We ran HSE06 on the (100) facet of Cu2 Ni1 Rh1 (space group I-4m2) (3.6 Å thick) and found that its density of electronic states g(E) within roughly 0.2 eV on either side of the Fermi level is 0.300 states/eV per atom, its electron spin polarization in an energy window around EF is -22.72 % and its largest local magnetic moment (spin contribution) is 1.097 μ_B.
When germanium incorporated on the aluminum sublattice (5-fold site) in Al3 Ca2 Mg1 Zn4 (space group C222) (sublattice concentration 1/9) is calculated with r2SCAN, the density of electronic states g(E) within roughly 0.4 eV on either side of the Fermi level is 0.380 states/eV per atom.
We ran r2SCAN+rVV10 on niobium incorporated on the chromium sublattice in chromyl fluoride (space group P21/c) (sublattice concentration 1/8) and found that its total spin magnetic moment of the cell is 1 μ_B and its largest local magnetic moment (spin contribution) is 0.549 μ_B.
When Hg substituting for Zn in ZnSnAsSb (space group Cc) (1 in 8) is calculated with LDA (remark: doubtful: it includes the strain energy of another functional's geometry), the energy of substitution is 0.5 eV.
We ran rev-vdW-DF2 on Hf substituting for Fe in Ru2FeAl (space group R-3m) (1 in 8) (remark: doubtful: it includes the strain energy of another functional's geometry) and found that its energy of substitution is -1.9 eV.
When YbNi2AsP (space group Fmm2) is calculated with r2SCAN (remark: doubtful: the average over energy may be far from the value at the Fermi level itself, and can even change the other way), the density of electronic states g(E) within roughly 0.4 eV on either side of the Fermi level is 1.917 states/eV per atom.
We ran vdW-DF-cx on Co4 Ir6 Mo1 Ru1 (space group P-1) and found that its calculated VBM–CBM gap is 0.0 eV.
We ran SevenNet-l3i5 (machine-learned potential) on platinum incorporated on the lithium sublattice in Ba2 Li2 S5 Zr1 (space group C2/m) (sublattice concentration 1/6) and found that its energy of substitution is 1.9 eV.